amorphous In-Ga-Zn oxide (In:Ga:Zn = 3:2:1), Ga atom (with a share of the trapped electrons; neighbours O at 1.85, 1.88 and 1.98 Å; nearest metal In at 2.88 Å; 1.82 Å from the defect) at an O vacancy (charge 0; the missing O was bonded to 1 In and 2 Ga; nearest metals In at 1.7 Å, Ga at 1.8 Å, Ga at 2.6 Å, Ga at 3.1 Å and In at 3.8 Å) by HSE06 ΔSCF on r2SCAN geometries (remark: not checked against measurements; a learned potential made the glass) => core-level Ga 2p binding-energy shift (relative to its element's mean in the defect-free film) -0.46 eV
amorphous In-Ga-Zn-O (In:Ga:Zn = 1:4:1), nearest metal to an H on metal at interstitial H (charge -1) by r2SCAN ΔSCF (remark: not checked against measurements; a learned potential made the glass; without the cell's charged background, about 0.2 eV higher per unit of positive charge; some sites include a lasting rearrangement of the glass; most sites probably have a lower form) => core-level Ga 2p binding-energy shift (relative to its element's mean in the defect-free film, mean over 21 sites where that is Ga) -0.35 eV, core-level Ga 2p binding-energy shift (relative to its element's mean in the defect-free film, lowest of 21 sites where that is Ga) -0.91 eV, core-level Ga 2p binding-energy shift (relative to its element's mean in the defect-free film, highest of 21 sites where that is Ga) 0.17 eV, core-level Ga 2p binding-energy shift (relative to its element's mean in the defect-free film, mean over the 7 sites where it's bonded to 3 O and 1 H) -0.24 eV, core-level Ga 2p binding-energy shift (relative to its element's mean in the defect-free film, mean over the 10 sites where it's bonded to 4 O and 1 H) -0.38 eV, core-level Ga 2p binding-energy shift (relative to its element's mean in the defect-free film, mean over the 4 sites where it's bonded to 5 O and 1 H) -0.44 eV
Ga-Zn-O in the amorphous phase (Ga:Zn at. ratio 5:1), Ga atom (with a share of the trapped electrons; neighbours O at 1.86, 1.90 and 1.94 Å; nearest metal Ga at 2.48 Å; 3.92 Å from the defect) at interstitial H (charge -1; as a hydroxyl; nearest metals Ga at 2.4 Å, Ga at 2.5 Å, Ga at 2.5 Å, Ga at 2.7 Å and Ga at 2.9 Å) by LAK ΔSCF on r2SCAN geometries (remark: not checked against measurements; a learned potential made the glass; metals trap two of the electrons; includes a lasting rearrangement of the glass; without the cell's charged background, about 0.2 eV higher per unit of positive charge) => core-level Ga 2p binding-energy shift (relative to its element's mean in the defect-free film) -0.22 eV